Calculated properties

1. GaLaO (Cmcm), (150) facet: r2SCAN γ_surf 0.76 J m-2
2. Ti2CdBaO6 (Fm-3m), (211) facet: r2SCAN γ_surf 0.64 J m-2
3. Co3Ge3Si4 (Im-3m), (211) surface, no spin: r2SCAN γ_surf 1.15 J m-2
4. Bi4SnAs3 (R3m), (20-25) facet: r2SCAN γ_surf 0.26 J m-2
5. Al2InSb3 (Amm2), (100) facet: r²SCAN+rVV10 γ_surf 0.62 J m-2
6. Sn2Cd2SbP3 (C2), (201) facet: r²SCAN+rVV10 γ_surf 0.70 J m-2
7. bismuth iridate pyrochlore, (111) facet: r2SCAN γ_surf 1.16 J m-2
8. TiGe3O8 (Immm), (010) facet: r2SCAN γ_surf 1.08 J m-2